formula & system & functional & result \\
\hline
Ti(C₂H₃O₂)₂(OH)₃⁻ (aq) & distorted octahedral, singlet, ligand bound by 3 carboxyl O; ligand, in any protonation state: acetate & ωB97M-V/SMD//B3LYP-D4 with no outer waters & lowest titanium–carboxyl oxygen Wiberg bond order 0.30; largest Wiberg index of the Ti–O bonds to carboxyl donor atoms 0.38; lowest Ti–hydroxide bond order (Wiberg) 0.88; largest Ti–hydroxide Wiberg bond order 1.02 \\
aqueous [Ti(C₁₀H₁₄N₂O₈)(H₂O)₂]²⁺ ion & dodecahedral, singlet, ligand bound by 2 amine N and 4 carboxyl O, protonated at carboxyl O ×2; ligand, in any protonation state: ethylenediaminetetraacetate & ωB97M-V/SMD//B3LYP-D4 with no outer waters & lowest titanium–carboxyl oxygen Wiberg bond order 0.38; largest Wiberg index of the Ti–O bonds to carboxyl donor atoms 0.74; min. WBO(Ti–N_amine) 0.37; greatest Ti–amino N bond order (Wiberg) to the ligand 0.40; minimum Ti–water Wiberg bond order 0.29; maximum Ti–OH₂ Wiberg bond index 0.34 \\